Computed values

Crystal, Symmetry, Case, Theory, Remark, Result, measured
IrSn, R-3m, -, RPA@r2SCAN, -, formation enthalpy 0.0 eV per atom, -
Lu2InSi2, Immm, -, PET-OMat-S (machine-learned potential), -, lowest ω_opt(Γ) (< 0 if imaginary) 76.09 cm-1, -
Ca2MnSe3, Cmcm, in the ferromagnetic phase, DFT-PBEsol, -, magnetization M 0.8 μB per atom, -
FeB4, Pnnm, +3% biaxial strain parallel to (001), M11-L, -, electronic density of states near the Fermi level (within about 0.2 eV) 0.362 states/eV per atom, -
Cu4Hg2SnGeSe8, Amm2, at the lattice parameters of Cu4Hg2SnGeS8, DFT (r2SCAN), -, calculated band gap 0.1 eV, -
Sc4Ag4Te7Se, R3m, -, GW (G0W0@r2SCAN), -, calculated band gap 1.3 eV, -
MoC, F-43m, -, DFT-PBEsol, -, volume 12 Å³/atom, -
KBiSSe, R3m, "R3m configuration, 50% heteroatomic pairs", hybrid DFT (HSE06), -, total energy minus that of the R3m configuration in which 33% of pairs are unlike 0.499 meV per atom, -
ScYAl2O6, P-3m1, -, hybrid DFT (HSE06), -, calculated band gap 5.7 eV, -
Zr4Ir4FeCoNi2Al4, I-42m, -, SevenNet-l3i5 (machine-learned potential), -, volume 15 Å³/atom, -
Hg8SeTe7, Pmm2, -, DFT-PBEsol, -, formation enthalpy -0.2 eV per atom, -
Hf3SSe5, P31m, -, rev-vdW-DF2, -, bulk modulus K 35 GPa, -
Mg3PN3, P63/mmc, under 1.5 GPa, DFT (r2SCAN), -, volume 13 Å³/atom, -
rhombohedral As, -, "(0001) in-plane biaxial strain of +2.4%, no out-of-plane cell relaxation", r2SCAN+D3(BJ), without LO-TO splitting, highest-frequency Γ mode without LO–TO splitting 248 cm-1, "unstrained As (A7, R-3m): highest zone-centre phonon = 257 cm⁻¹ (A1g mode, approximate, Raman spectroscopy)"
SnBr2I2, C2/c, under 0.5 GPa, rev-vdW-DF2, doubtful, harmonic mean of the directional hole effective masses 1.587 m₀, -
Cs2GeClBr3, Immm, -, DFT (r2SCAN), -, median of the optical transition energies 5.812 eV, -